Computed values

## TaSb2 (C2/m)
r2SCAN, from the optical spectrum results
Drude plasma energy ħω_p: 1.53 eV

## Cu<sub>2</sub>AlBSe<sub>4</sub> (I-4, tetragonal)
r2SCANh results
heat of formation: -0.5 eV/atom